First-principles data

Within r2SCAN, S trapped at a vacancy of Ti in TiSi2 [Fddd] (remark: not checked against measurements) is found to have a log₁₀(N_vac/N_host) for a trapped S fraction of 0.5 at T = 100 °C of -30.6, a log₁₀(N_vac/N_host) for a trapped S fraction of 0.5 at T = 400 °C of -17.4 and a log₁₀(N_vac/N_host) for a trapped S fraction of 0.5 at T = 800 °C of -11.2. Within RPBE on rescaled r2SCAN geometries, one S atom captured by the Ti monovacancy in titanium(III) nitride (TiN) [Fm3̄m, no. 225] (remark: not checked against measurements; the small cell strains the interstitial, raising its energy) is found to have a log₁₀(N_vac/N_host) for a trapped S fraction of 0.5 at T = 100 °C of -26.7, a log₁₀(N_vac/N_host) for a trapped S fraction of 0.5 at T = 400 °C of -15.2 and a log₁₀(N_vac/N_host) for a trapped S fraction of 0.5 at T = 800 °C of -9.8.